Sc4AuSnN2 in P-6m2 | r²SCAN | unscreened plasma energy of free electrons 3.36 eV | least unscreened plasma energy over polarisations 1.29 eV | lowest plasmon 7.01 eV | plasmonic quality −ε1/ε2 at 633 nm 0.37 | sunlight absorbed by an opaque piece 46 % | daylight through a 10 nm film 40 %
Rh3Zn2Si2 in R-3m | r²SCAN | unscreened plasma energy of free electrons 5.60 eV | least unscreened plasma energy over polarisations 4.37 eV | lowest plasmon 19.88 eV | sunlight absorbed by an opaque piece 41 % | daylight through a 10 nm film 25 % | width of hyperbolic range 0.00 eV
Rh₃PtGe₂ in Pmc2₁ | r²SCAN | unscreened plasma energy of free electrons 2.96 eV | least unscreened plasma energy over polarisations 2.70 eV | lowest plasmon 22.40 eV | plasmonic quality −ε1/ε2 at 633 nm 0.03 | sunlight absorbed by an opaque piece 41 % | daylight through a 10 nm film 22 %
HfTaC in Pnma | r²SCAN | unscreened plasma energy of free electrons 3.85 eV | least unscreened plasma energy over polarisations 2.91 eV | lowest plasmon 21.36 eV | sunlight absorbed by an opaque piece 49 % | daylight through a 10 nm film 27 % | width of hyperbolic range 0.00 eV
MgTi in P4/nmm | r²SCAN | unscreened plasma energy of free electrons 3.56 eV | least unscreened plasma energy over polarisations 2.61 eV | lowest plasmon 12.49 eV | plasmonic quality −ε1/ε2 at 633 nm 0.03 | sunlight absorbed by an opaque piece 36 % | daylight through a 10 nm film 14 %
CaMgPdAg in F-43m | r²SCAN | unscreened plasma energy of free electrons 6.56 eV | lowest plasmon 8.36 eV | plasmonic quality −ε1/ε2 at 633 nm 5.1 | sunlight absorbed by an opaque piece 18 % | daylight through a 10 nm film 63 % | mean interband ε2 from 800 to 2500 nm 36
Sr₂AgSn₂ in C2/m | r²SCAN | unscreened plasma energy of free electrons 2.76 eV | least unscreened plasma energy over polarisations 1.95 eV | lowest plasmon 11.45 eV | sunlight absorbed by an opaque piece 55 % | daylight through a 10 nm film 27 % | width of hyperbolic range 0.06 eV
Pd₇CuAs₂ in I4/mmm | r²SCAN | unscreened plasma energy of free electrons 4.75 eV | least unscreened plasma energy over polarisations 4.24 eV | plasmonic quality −ε1/ε2 at 633 nm 0.27 | sunlight absorbed by an opaque piece 36 % | daylight through a 10 nm film 29 % | width of hyperbolic range 0.00 eV
Hf₂RhGe₂ in P4/mbm | r²SCAN | unscreened plasma energy of free electrons 2.18 eV | least unscreened plasma energy over polarisations 1.41 eV | lowest plasmon 16.73 eV | sunlight absorbed by an opaque piece 49 % | daylight through a 10 nm film 23 % | width of hyperbolic range 0.05 eV
Mg₂Ag₆Al in P4₂/mnm | r²SCAN | unscreened plasma energy of free electrons 6.19 eV | least unscreened plasma energy over polarisations 5.78 eV | lowest plasmon 7.94 eV | plasmonic quality −ε1/ε2 at 633 nm 1.5 | sunlight absorbed by an opaque piece 21 % | daylight through a 10 nm film 32 %
Ir₂ZnGe in P4/mmm | r²SCAN | unscreened plasma energy of free electrons 4.92 eV | least unscreened plasma energy over polarisations 4.67 eV | lowest plasmon 20.10 eV | sunlight absorbed by an opaque piece 44 % | daylight through a 10 nm film 23 % | width of hyperbolic range 0.00 eV
CaAg₈In₄ in I4/mmm | r²SCAN | unscreened plasma energy of free electrons 5.47 eV | least unscreened plasma energy over polarisations 5.03 eV | lowest plasmon 7.88 eV | plasmonic quality −ε1/ε2 at 633 nm 1.3 | sunlight absorbed by an opaque piece 25 % | daylight through a 10 nm film 29 %